MACE-MPA-0 (machine-learned potential) predicts that rhombohedral SrSc2NbO6 [No. 155] (remark: without LO-TO splitting) has a top zone-centre optical mode of 723 1/cm.